We ran PET-MAD-S 1.6 (machine-learned potential) on hexagonal LaCl3 (space group P63/m) and found that its volume is 26.9 Å3/atom.
When Ti (space group Fm3̄m, #225) is calculated with optB86b-vdW, the bulk modulus B_0 is 114 GPa. Experimentally, Ti (phase not stated) has a bulk modulus of 109.4 GPa (100 K, isothermal).